Q: What does HSE give for the arsenic dangling bond with two Ga and one In back-bond neighbors near the interface between Al2O3 and In0.5Ga0.5As(110) (0.6 Å inside In0.5Ga0.5As from interface 1, the top In0.5Ga0.5As (110) surface capped by Al2O3) (remark: one site in one model; the defect moves or rebonds away from this site; this method failed its lab check on Si and SiC)?
A: The trap energy ET − EV for the 0/-1 transition, with respect to the In0.5Ga0.5As valence band is 0.00 eV.